Simulation summary

* SrSnTeO<sub>6</sub> (space group P312), (11-20) facet, 10.7 Å slab: HSE06 average nearest-neighbor distance ⟨d<sub>NN</sub>⟩ 1.963 Å, distance between the top and bottom atomic planes of the slab 10.04 Å, minimum atomic pair distance r<sub>min</sub> 1.798 Å
* ZrMoGe (space group Pnma), (010) facet, 5.3 Å slab: r2SCAN+SOC calculated electronic band gap 0.00 eV
* V<sub>8</sub>Cr (space group I4/mmm): HISS DOS near E<sub>F</sub> (about ±0.2 eV) 1.159 states/eV per atom
* CaSn<sub>2</sub>Te<sub>3</sub> (space group Immm), (010) facet, 9.4 Å slab: HSE03 electron affinity 3.45 eV
* AlB2SbAs2 (space group Cm): PBEsol elastic-constant Debye temperature T<sub>D</sub> 411.4 K
* KTiS<sub>2</sub> (space group R3m), (11-20) facet, 5.3 Å slab: HSE06 (remark: doubtful) WF 3.07 eV
* LiNbO3-type LiReO<sub>3</sub>, Li<sub>Re</sub><sup>×</sup>, periodic cell with 40 atoms: r2SCAN average outward breathing displacement of the defect's nearest neighbours 0.162 Å, maximum atomic displacement in the host lattice 1.192 Å
* Cd8Se3Te5 (space group Cm), Mn substituting for Cd (site 5 of 5), 1 in 16: HSE06 calculated widest DOS gap near the Fermi level E<sub>F</sub> 1.341 eV, calculated ε(lowest unoccupied) − ε(highest occupied) 1.341 eV, total spin magnetic moment of the cell 5 μB, maximum local spin moment 4.560 μB